Calculated properties

When interstitial H in AgGaGeS4 (I-4) is calculated with r2SCAN with HSE06 band edges, the PL FWHM (300 K, hole capture, initial charge -1) is 0.42 eV.
When interstitial S in CuSCN (P63mc) is calculated with r2SCAN with HSE06 band edges, the PL FWHM (300 K, hole capture, initial charge -1) is 0.49 eV.
When a disordered solid solution of Co0.75Ni2.25B (Pnma, No. 62) is calculated with r²SCAN, the average magnitude of the local Co spin moment (atomic spheres) is 1.57 μ_B and the average magnitude of the local Ni spin moment (atomic spheres) is 0.16 μ_B.
We ran r²SCAN on the (100) facet of vanadium chromium germanide (V2CrGe) (P42/mmc, No. 131) (half a layer of V termination above V2Ge) and found that its electron work function is 4.01 eV.
When a neutral Ca vacancy (V_Ca) in Ca-Ru-Ga compound CaRuGa2 (Pnma, No. 62) (Ca-rich limit) is calculated with r²SCAN, the unrelaxed E_form is 2.96 eV and the total magnetic moment change ΔM is 0.0 μ_B.
We ran HSE06 on H at an interstitial site (H_i) in chalcopyrite Ga0.5Al0.5As and found that its charge-state transition level (+/−) referenced to the VBM is 0.90 eV and its charge-state transition level (+/−) under the CBM is 1.18 eV.
When the (01-11) facet of CsK2Sc(PO4)2 (P-3m1, No. 164) (half a layer of CsO2 termination above K) is calculated with r²SCAN, the occupied surface-state energy relative to the VBM is 0.47 eV and the half the trace of the surface stress tensor (tensile positive) is 1.4 N/m.
When Cl replacing O (Cl_O) in Ba4Sb6O19 (I23, No. 197) (2a (0, 0, 0)) is calculated with r2SCAN with HSE06 band edges, the charge-state transition level (+/0) under the CBM is 0.05 eV.
When O replacing Cl (O_Cl) in NbSe2Cl2 (P-1, No. 2) (2i site at (0.16, 0.99, 0.78)) is calculated with r2SCAN+rVV10 with HSE06 band edges, the PL FWHM (300 K, hole capture, initial charge -1) is 0.38 eV.
We ran HSE06 on the (110) surface of Rb2TeO3 (C2/m) (ending in O over Te, Rb and O, from the bulk band edges) and found that its electron affinity (EA) is 1.02 eV.
When interstitial Cl (Cl_i) diffusion in strontium titanium oxide (I4/mcm, No. 140) (tetragonal, q=+1) is calculated with HSE06, the ΔEm for 3D migration is 1.65 eV.
When a single Co ↔ Te site swap in CoMoTeO6 (P21212, No. 18) (charge: 0) is calculated with r2SCAN+U+rVV10, the formation energy of a close antisite pair is 2.14 eV.
When a P vacancy (V_P) in AlSiP3 (Pnma, No. 62) (8d site (0.11, 0.06, 0.61)) is calculated with DD-RSH-CAM, the charge-state transition level (+/0) referenced to the VBM is 0.48 eV, the charge-state transition level (+/0) under the CBM is 0.31 eV, the charge-state transition level (0/−) referenced to the VBM is 0.78 eV and the charge-state transition level (0/−) under the CBM is 0.01 eV.
When Ru migration by the interstitial mechanism in SiC (F-43m) (3C, charge +2) is calculated with HSE06, the ΔEm for 3D migration is 3.53 eV.
When F replacing O (F_O) in Rh2O3(II)-type indium sesquioxide (crystallographic site 4c, frac. coords. [0, 0.96, 0.25]) is calculated with HSE06, the charge-state transition level (+/0) referenced to the VBM is 2.46 eV and the charge-state transition level (+/0) under the CBM is 0.01 eV.
We ran HSE06 on Al replacing Hf neighboring Nb replacing Hf (Al_Hf–Nb_Hf) in monoclinic hafnium dioxide (P21/c, No. 14) (remark: the host may rearrange around Al_Hf(+1)) and found that its binding energy Eb (Fermi level at the host's own trapped hole's level, positive if bound) is -0.17 eV.
When interstitial H in Al5As3S3 (Pmm2) is calculated with DD-RSH-CAM, the charge-state transition level (+/−) referenced to the VBM is 1.83 eV and the charge-state transition level (+/−) under the CBM is 0.84 eV.
We ran r²SCAN on the (10-14) surface of AgMn3Cr8S16 (R3m) (ending in 4 S over 4 Cr, 4 S and 2 Mn) and found that its electron work function is 5.71 eV.
When a Tb dopant on a Cu site in Cu3GaAl2Se6 (C2) (crystallographic site 2a located at 0, 0, 0) is calculated with r2SCAN with HSE06 band edges (remark: further charges may be stable), the 0–0 transition energy for hole capture starting from charge state 0 is 1.34 eV, the relaxation energy E_rel (hole capture, initial charge 0) is 0.51 eV, the average phonon energy for hole capture in charge state 0 is 19 meV, the Huang–Rhys factor (lower bound) for hole capture in the 0 charge state is 26.7, the classical barrier for nonradiative hole capture in charge state 0 is 0.34 eV and the luminescence band maximum for radiative capture of a hole by the defect with charge 0 is 0.83 eV.
When Sr replacing Ag (Sr_Ag) in AgGa2AsSe2 (I-4m2, No. 119) is calculated with r2SCAN+rVV10 with HSE06 band edges, the charge-state transition level (+/0) referenced to the VBM is 0.90 eV and the charge-state transition level (+/0) under the CBM is 0.01 eV.
When the (10-10) surface of CaAgAu2Ga2 (P-3m1) (ending in half a plane of CaAg over AuGa) is calculated with r²SCAN, the electron work function is 3.62 eV.
We ran r²SCAN on the (100) facet of Ca-Mg-In compound Ca5MgIn6 (Immm, No. 71) (Ca5MgIn6 termination above Ca5MgIn6) and found that its outward relaxation of surface Mg atoms relative to the slab center is -0.08 angstrom.
When the (110) facet of ordered Mg0.25Hg0.5Cd0.25Te (I-42m, No. 121) (Hg2Te2 termination above MgCdTe2, from the bulk band edges) is calculated with r2SCAN+rVV10, the ionization potential is 5.53 eV.
When the (111) facet of C24H32CuN4O6 (P-1, No. 2) (H termination above half a layer of H, C (out of CH), C (out of CH), H, half a layer of C, C, H, H (out of CH), H (out of CH), C, CO, half a layer of H and C2H3ON) is calculated with r2SCAN+rVV10, the μ_loc (topmost Cu atoms) is 0.66 μ_B.
We ran r2SCAN with HSE06 band edges on H at an interstitial site (H_i) in gallium tin sulfide (Ga4SnS7) (Pc, No. 7) (growth conditions most conducive to defect formation) and found that its formation energy for EF in the middle of the band gap is 1.31 eV.
We ran r2SCAN+rVV10 with HSE06 band edges on Li on Mg's site in MgZnSe2 (I-42d) (in the growth that favours it most) (remark: further charges may be stable) and found that its formation energy for EF in the middle of the band gap is 0.06 eV.
We ran r²SCAN on the (010) facet of hafnium zirconium nitride (HfZr2N) (Cmc21, No. 36) (Zr termination above Hf) and found that its outward relaxation of surface Zr atoms relative to the slab center is -0.05 angstrom.
We ran r²SCAN on the (001) facet of Rb2Ag(SCN)3 (P21/c, No. 14) (S termination above Ag) and found that its calculated band gap at the surface is 3.54 eV.
When F replacing O neighboring F replacing O (F_O–F_O) in α-quartz germanium oxide (P3121, No. 152) is calculated with r²SCAN, the binding energy Eb (F_O^{•} + F_O^{•} ⇌ (F_O–F_O)^{••}, positive if bound) is -0.36 eV, the binding energy Eb (F_O′ + F_O^{•} ⇌ (F_O–F_O)^{×}, positive if bound) is 1.79 eV and the binding energy Eb (F_O′ + F_O′ ⇌ (F_O–F_O)′′, positive if bound) is -0.38 eV.
We ran r²SCAN on the (010) surface of SiB3 (Imma) (ending in half a plane of Si over Si, from the bulk band edges) and found that its electron affinity (EA) is 4.10 eV.
We ran r2SCAN with HSE06 band edges on Tm on Ca's site in Sr2CaMoO6 (P21/c) (remark: further charges may be stable; Its formation energy is below zero at every Fermi level, so either the crystal takes up this defect in bulk, or a competing phase that would limit it isn't listed) and found that its 0–0 transition energy for hole capture starting from charge state 0 is 3.18 eV, its relaxation energy E_rel (hole capture, initial charge 0) is 0.76 eV, its average phonon energy for hole capture in charge state 0 is 76 meV, its Huang–Rhys factor (lower bound) for hole capture in the 0 charge state is 10.0, its classical barrier for nonradiative hole capture in charge state 0 is 1.91 eV and its luminescence band maximum for radiative capture of a hole by the defect with charge 0 is 2.42 eV.
We ran DD-RSH-CAM on an O vacancy (V_O) in ordered Hf0.5Zr0.5O2 (Cmmm, No. 65) (Wyckoff position 4j (0, 0.19, 0.5)) (remark: further charges may be stable) and found that its PL FWHM (300 K, hole capture, initial charge +1) is 0.68 eV.